MgCd3Te4 (Amm2) was studied in HSE06 hybrid DFT, where its theoretical bandgap energy equals 1.9 eV.
Lu₆WO₁₂ (R3̄) was studied in HSE06 hybrid DFT, where its theoretical bandgap energy equals 4.3 eV.